{"compound": "a-SiO2 slab with 4.1 surface OH per nm²", "system": "reaction O-H* + Ru(acac)2(CO)2 → O-Ru(acac)(CO)2* + Hacac (Ru(acac)2(CO)2 = bis(acetylacetonato)dicarbonylruthenium), lateral cell area 1.45 nm², under 10 Pa of gas", "method": "transition-state theory on optB88-vdW//r²SCAN+rVV10", "remark": "not checked against measurements; one patch of a glass that a learned potential made; the slab has a lower form", "Arrhenius activation energy for desorption of the gaseous product at 250 °C [eV]": 1.95, "log10 of the rate coefficient for desorption of the gaseous product in s⁻¹ at 250 °C": 0.1}